Calculated properties

N₂O* → N₂* + O* on ethylbenzene-precovered Ru(0001) (1.3 molecules/nm²), 1.59 nm² cell, PhEt: ethylbenzene
functional: rev-vdW-DF2
d(N–O) at the transition state for the bond being cleaved: 1.68 Å
ν_imag of the transition state (magnitude, slab frozen): 438 1/cm
transition-state net Bader charge of the adsorbate: -1.30 e
ΔZPE‡ (forward): -0.03 eV